First-principles data

wurtzite-stannite SnCdCu2S4, substitutional zinc on the cadmium site, 1/4 substitution; r²SCAN; lattice constant a: 7.790 Å; lattice constant b: 6.696 Å; lattice constant c: 6.400 Å; mean distance from the doped site to its 4 nearest neighbours: 2.371 Å; change in volume per atom: -1.616 %
NiAs-type AlP (P6_3/mmc); r²SCAN; lattice constant a: 3.594 Å; lattice constant c: 5.697 Å; density: 3.021 g/cm³; mean distance to the nearest neighbour: 2.517 Å; shortest distance between two atoms: 2.517 Å; vs lab value: AlP (cubic, F-43m): density 2.4 g/cm³ (300 K)
double perovskite MoCaSr2O6, substitutional lutetium on the strontium site, 1/8 substitution; r²SCAN; lattice constant a: 5.707 Å; lattice constant b: 5.866 Å; lattice constant c: 9.901 Å; mean distance from the doped site to its 8 nearest neighbours: 2.478 Å; change in volume per atom: -1.403 %
CsI2F (P4/mmm); HSE; lattice constant a: 4.482 Å; lattice constant c: 7.939 Å; density: 4.225 g/cm³; mean distance to the nearest neighbour: 2.750 Å; mean distance from I to its 2 nearest neighbours: 2.664 Å
TaVPd6 (P4/mmm), Nb substituting for Ta, 1 in 4; r²SCAN; lattice constant a: 5.555 Å; lattice constant c: 3.898 Å; mean distance from the doped site to its 12 nearest neighbours: 2.772 Å; change in volume per atom: 0.033 %
ordered BaSe0.25Te0.75 (Cmmm); r²SCAN; lattice constant a: 9.856 Å; lattice constant b: 13.92 Å; lattice constant c: 4.918 Å
CaB2SiO6 (R-3), substitutional gallium on the boron site, doped with 7.14% gallium; r²SCAN; lattice constant a: 4.649 Å; lattice constant c: 15.38 Å; mean distance from the doped site to its 3 nearest neighbours: 1.819 Å; change in volume per atom: 1.510 %
GdAlO3 perovskite (Pnma), Cd substituting for Al, 25% Cd; GGA-PBEsol; lattice constant a: 5.545 Å; lattice constant b: 7.619 Å; lattice constant c: 5.284 Å; mean distance from the doped site to its 6 nearest neighbours: 2.172 Å; change in volume per atom: 8.258 %
BiSO (I4/mmm); r²SCAN; lattice constant a: 3.929 Å; lattice constant c: 14.69 Å
KPbP (P63mc); r²SCAN; lattice constant a: 4.166 Å; lattice constant c: 12.53 Å
antifluorite Li2Te (Fm-3m); GGA-PBEsol; lattice constant a: 6.447 Å; density: 3.507 g/cm³; mean distance to the nearest neighbour: 2.792 Å; mean distance from Te to its 8 nearest neighbours: 2.792 Å; vs lab value: a = 6.52 Å (anti-fluorite, 298 K), density 3.39 g/cm³ (fluorite, X-ray)
CoRhSrSi2 (I-4m2); r²SCAN; lattice constant a: 4.022 Å; lattice constant c: 10.67 Å
L12 Pd3Fe; GGA-PBEsol; lattice constant a: 3.827 Å; vs lab value: a = 3.848 Å (L1_2)
AlFeLa2O6 (R-3); r²SCAN (remark: not the ground state); lattice constant a: 5.488 Å; lattice constant c: 13.28 Å
In2Pt (Fm-3m), substitutional rhodium on the indium site, 1/16 substitution; r²SCAN; lattice constant a: 6.368 Å; mean distance from the doped site to its 4 nearest neighbours: 2.733 Å; change in volume per atom: -1.648 %
Cr2YbSi2 (I4/mmm); GGA-PBEsol; lattice constant a: 3.715 Å; lattice constant c: 10.83 Å; density: 7.407 g/cm³; mean distance to the nearest neighbour: 2.487 Å; shortest distance between two atoms: 2.386 Å
Bi2O3 (Pbcn); r²SCAN; lattice constant a: 12.10 Å; lattice constant b: 5.282 Å; lattice constant c: 5.512 Å
Fe3Co3Ga2 (Pmmm); r²SCAN; lattice constant a: 3.954 Å; lattice constant b: 3.998 Å; lattice constant c: 5.945 Å
BaSr4InAl5 (P-6m2), Ga substituting for Al (3-fold site), 1 in 20; r²SCAN; lattice constant a: 5.893 Å; lattice constant c: 11.00 Å; mean distance from the doped site to its 3 nearest neighbours: 2.692 Å; change in volume per atom: -0.395 %
NbRh3 (Pm-3m), Pd substituting for Rh, 4.17% Pd; r²SCAN; lattice constant a: 3.872 Å; mean distance from the doped site to its 12 nearest neighbours: 2.752 Å; change in volume per atom: 0.219 %
Tl4SiS4 (Cc), substitutional mercury on the thallium site (site 1 of 4), 1/16 substitution; HSE; lattice constant a: 12.96 Å; lattice constant b: 11.60 Å; lattice constant c: 7.807 Å; mean distance from the doped site to its 9 nearest neighbours: 3.353 Å; change in volume per atom: -0.672 %
Sr2MgCu3As4 (P-4m2); r²SCAN; lattice constant a: 4.346 Å; lattice constant c: 10.41 Å
AgSbTe2 (I4_1/amd), substitutional lead on the antimony site, 1/8 substitution; r²SCAN (remark: doubtful: the k-mesh, or the interpolation on it, may be too coarse); lattice constant a: 8.661 Å; lattice constant c: 12.15 Å
Cu2CdSiS4 (Pmn21), W substituting for Cd, 1 in 4; HSE; lattice constant a: 7.546 Å; lattice constant b: 6.551 Å; lattice constant c: 6.211 Å; mean distance from the doped site to its 4 nearest neighbours: 2.388 Å; change in volume per atom: -1.545 %